Computed values

Compound  System  Method  Remark  Result
α-cristobalite SiO2(101) with 4.9 single silanols per nm²  etch step (*O)3Si(OH) + HF(g) → (*O)3SiF + H2O(g) (HF replacing OH, with a neighbouring group of the surface as the proton's relay), 1.63 nm² cell  transition-state theory on HSE06-D3(BJ)//r2SCAN+rVV10  r2SCAN+rVV10 missed its lab check on barriers  log10 of the rate of passing over the activation barrier in s⁻¹ per available site, gas reactant at 1 Torr, 250 °C -11.4; log10 of the rate of passing over the activation barrier in s⁻¹ per available site, gas reactant at 1 Torr, 600 °C -6.3; lg(k/s⁻¹) at 25 °C, reactant already adsorbed -21.0; lg(k/s⁻¹) at 250 °C, reactant already adsorbed -7.0; lg(k/s⁻¹) at 600 °C, reactant already adsorbed 0.4
Si(110) with a monolayer of H (one on each outermost Si atom)  etch step (*Si)(*SiH)SiF2 + HCl(g) → (*Si)SiClF2 + *SiH2 (HCl breaking the Si-Si chain bond; once the site has reacted with 1 HF), in-plane cell area of 1.25 nm²  transition-state theory on r2SCAN+rVV10  this method missed its lab check on barriers  log₁₀[r(1 Torr, 25 °C)/s⁻¹] for reaction from the gas phase (r per free site) -14.3; log₁₀[r(1 Torr, 250 °C)/s⁻¹] for reaction from the gas phase (r per free site) -7.0; log₁₀[r(1 Torr, 600 °C)/s⁻¹] for reaction from the gas phase (r per free site) -2.9; log10 of the rate constant in s⁻¹ for passage from the adsorbed state through the TS at 25 °C -8.1; log10 of the rate constant in s⁻¹ for passage from the adsorbed state through the TS at 250 °C 0.4
2×1-reconstructed clean Ge(001)  reaction SiH2Cl2(g) → SiHCl2* + H* (dissociative adsorption; SiHCl2 goes to the Ge atom and H to the Si atom) at the two atoms of one dimer (bare Ge and bare Si), surface supercell of 2.56 nm²  transition-state theory on r2SCAN+rVV10  this method missed its lab check on barriers  log10 of the gas-surface reaction rate in s⁻¹ per free site at a reactant gas pressure of 1 Torr and 300 °C 1.5; log10 of the gas-surface reaction rate in s⁻¹ per free site at a reactant gas pressure of 1 Torr and 400 °C 1.5; log10 of the gas-surface reaction rate in s⁻¹ per free site at a reactant gas pressure of 1 Torr and 500 °C 1.5; common logarithm of the rate constant in s⁻¹ for the adsorbed reactant to cross the barrier at 300 °C 8.4; common logarithm of the rate constant in s⁻¹ for the adsorbed reactant to cross the barrier at 400 °C 9.0; common logarithm of the rate constant in s⁻¹ for the adsorbed reactant to cross the barrier at 500 °C 9.5